Nb3W2 (space group R-3m)
functional: DFT-HSE06
remark: without LO-TO splitting
highest Γ-point phonon frequency: 247 1/cm